{"formula": "Ga4AlAsSb4", "sg": "R3m", "case": "Ge dopant on a Ga site (site 4 of 4), 8.33% Ge", "xc": "r2SCAN meta-GGA", "lattice constant a [Å]": 4.299, "unit-cell edge length c [Å]": 52.51, "average distance from the dopant site to its 4 nearest neighbors [Å]": 2.694, "ΔV_atom/V_atom [%]": 0.891}